Computed values

Compound; Symmetry; System; Theory; d_Ge–B (4 nearest B) [Å]; Radial force constant kr between Ge and each of its 4 nearest B neighbours [eV/Å²]
zinc-blende boron phosphide; F-43m; Ge_P, in the q = -1 charge state; HSE06; 2.04; 10.4